Computed values

| Crystal | Symmetry | Functional | Remark | ΔH_f [eV per atom] | measured |
|---|---|---|---|---|---|
| La6Ag3Au | Amm2 | BEEF-vdW | - | -0.32 | - |
| Rh₅W | Amm2, orthorhombic | PET-MAD-S 1.6 (machine-learned potential) | - | -0.11 | - |
| AlCu₃ | P6₃/mmc, hexagonal | PET-OMat-S (machine-learned potential) | - | -0.19 | AlCu3 (phase not stated): formation enthalpy -16.8 kcal/mol (298 K) |
| Zr3TiPt4Pd8 | I4/mmm | MS-B86bl | doubtful: it includes the strain energy of another functional's geometry | -0.92 | - |
| AgGaSeSO8 | Cm | SevenNet-l3i5 (machine-learned potential) | - | -1.02 | - |
| Ru₅Y₆Mg | Immm, orthorhombic | rev-vdW-DF2 | doubtful: it includes the strain energy of another functional's geometry | -0.30 | - |
| potassium trifluoroargentate(II) (KAgF₃) | Pnma, orthorhombic | PBEsol | - | -1.84 | - |
| strontium pyroniobate (Sr₂Nb₂O₇) | C2/m, monoclinic | r2SCAN | - | -3.13 | - |
| antiperovskite SnCa₃O | - | SevenNet-l3i5 (machine-learned potential) | - | -1.63 | - |
| MnCoGa | I4mm | r2SCAN | - | -0.28 | - |
| Cu2AsSe2S | Cmc21 | PBEsol | - | -0.12 | - |
| In4GaAs2Sb3 | I-4m2 | r2SCAN | - | -0.26 | - |